Computed values

- amorphous Al2O3 film on amorphous InGaZn4O7, Zn atom (bonded to 4 O at 1.92 to 2.15 Å; 6.9 Å into the amorphous InGaZn4O7 from the interface) in a stack: HSE06 (remark: one small model of the interface) q_IAO(Zn) in the ground state 1.47 e